formula & case & theory & remark & hole Fermi energy (E$_v$ − E$_F$) with the acceptors replaced by host atoms and their holes compensated by jellium [eV] \\
\hline
GaAs (F-43m) at a substitutional Hg doping level of 6.9×10²⁰ cm⁻³ (Ga-site dopant fraction x = 3.12%) & neutral dopants in a periodic supercell, undoped r2SCAN lattice parameters, without SOC & TASK on r2SCAN geometries & not checked against measurements & 0.235 \\